First-principles data

With r²SCAN+rVV10, we obtain for the reaction Ge2H6(g) → Ge2H5* + H* (dissociative adsorption) at two bonded surface atoms (bare Ge and bare Ge) on Ge(110) with H termination away from the reaction site (surface cell area 1.36 nm²) a Ge-Ge distance at the transition state (a bond that the reaction forms) of 3.04 Å, a H-Ge distance at the transition state (a bond that the reaction forms) of 1.68 Å, a Ge-H distance at the transition state (a bond that the reaction breaks) of 1.83 Å and a lower bound on the transition state's imaginary frequency of 269 cm-1. With r²SCAN+rVV10, we obtain for the reaction Ge2H6(g) → GeH3* + GeH3* (dissociative adsorption; GeH3 goes to the Ge atom and GeH3 to the Si atom) at two neighbouring rebonded atoms at a step's foot (bare Si and bare Ge) on stepped Si(001)-(2×1) with rebonded SB steps, H-terminated except at the reaction site (surface cell area 4.73 nm²) a Ge-Ge distance at the transition state (a bond that the reaction forms) of 2.73 Å, a Ge-Si distance at the transition state (a bond that the reaction forms) of 3.08 Å, a Ge-Ge distance at the transition state (a bond that the reaction breaks) of 2.58 Å and a lower bound on the transition state's imaginary frequency of 161 cm-1. With r²SCAN+rVV10, we obtain for the reaction GeH4(g) → GeH3* + H* (dissociative adsorption; GeH3 goes to the Ge atom and H to the Sn atom) at the two atoms of one dimer (bare Ge and bare Sn) on otherwise H-terminated Ge(001)-(2×1) (surface cell area 2.56 nm²) a Ge-Ge distance at the transition state (a bond that the reaction forms) of 3.07 Å, a H-Sn distance at the transition state (a bond that the reaction forms) of 1.91 Å, a Ge-H distance at the transition state (a bond that the reaction breaks) of 1.94 Å and a lower bound on the transition state's imaginary frequency of 481 cm-1.